First-principles data

Li₃Be₂GeSi (space group R3m) by PBEsol -> logarithmic average phonon frequency ω_log 22.4 meV, London magnetic penetration depth of the defect-free crystal 56 nm, coherence length ξ of the defect-free superconductor 183 nm, relative width of the superconducting gap distribution on the Fermi surface 37 %, λ⟨ω²⟩ 553 meV²
Ba₂AgGa (space group Amm2) by PBEsol -> logarithmic average phonon frequency ω_log 6.4 meV, London magnetic penetration depth of the defect-free crystal 102 nm, coherence length ξ of the defect-free superconductor 142 nm, relative width of the superconducting gap distribution on the Fermi surface 94 %, λ⟨ω²⟩ 44 meV²
MgCu2-type BaPt₂ by PBEsol -> logarithmic average phonon frequency ω_log 9.8 meV, λ⟨ω²⟩ 40 meV²
ThIr₂Ge₂ (space group P4/nmm) by PBEsol -> logarithmic average phonon frequency ω_log 11.3 meV, London magnetic penetration depth of the defect-free crystal 74 nm, coherence length ξ of the defect-free superconductor 99 nm, relative width of the superconducting gap distribution on the Fermi surface 44 %, λ⟨ω²⟩ 138 meV²
Mo2NH (space group R-3m) by PBEsol -> logarithmic average phonon frequency ω_log 32.0 meV, London magnetic penetration depth of the defect-free crystal 46 nm, coherence length ξ of the defect-free superconductor 40 nm, relative width of the superconducting gap distribution on the Fermi surface 40 %, λ⟨ω²⟩ 1361 meV²
LuYHg₂ (space group Fm-3m) by PBEsol -> logarithmic average phonon frequency ω_log 7.3 meV, London magnetic penetration depth of the defect-free crystal 54 nm, coherence length ξ of the defect-free superconductor 819 nm, λ⟨ω²⟩ 44 meV²
TiNbRu2 (space group Fm-3m) by PBEsol -> logarithmic average phonon frequency ω_log 15.8 meV, London magnetic penetration depth of the defect-free crystal 64 nm, coherence length ξ of the defect-free superconductor 9 nm, relative width of the superconducting gap distribution on the Fermi surface 28 %, λ⟨ω²⟩ 441 meV²
ScO (space group Fm-3m) by PBEsol -> logarithmic average phonon frequency ω_log 24.0 meV, London magnetic penetration depth of the defect-free crystal 36 nm, coherence length ξ of the defect-free superconductor 27 nm, relative width of the superconducting gap distribution on the Fermi surface 61 %, λ⟨ω²⟩ 968 meV²